When a Zn atom (bonded to 5 O at 1.95 to 2.36 Å) in amorphous In-Ga-Zn oxide (In:Ga:Zn = 2:1:2) (defect-free, quenched sample 3) is calculated with HSE06 on r²SCAN geometries (remark: such values missed their lab check; a learned potential made the glass; the sign means little, as η is near 1), the ⁶⁷Zn NMR quadrupolar coupling parameter C_Q is -21.2 MHz.